{"compound": "Ti4Al3", "space_group": "P6/mmm", "system": "+1.5% shear, axes [1-100] and [0001]", "method": "MS0", "DOS near EF (about ±0.2 eV) [states/eV per atom]": 0.516, "strain energy per atom [meV/atom]": 1.055, "shearing stress [GPa]": 1.339}
{"compound": "Co3Ag2Ru3", "space_group": "P3m1", "method": "PET-OMat-S (machine-learned potential)", "remark": "not the ground state", "arithmetic mean of the Voigt and Reuss shear moduli [GPa]": 71.48, "isotropic Young's modulus in the Voigt–Reuss–Hill (VRH) scheme [GPa]": 188.9, "C11 [GPa]": 333.2, "C12 [GPa]": 143.0, "C13 [GPa]": 93.38, "C33 [GPa]": 275.6}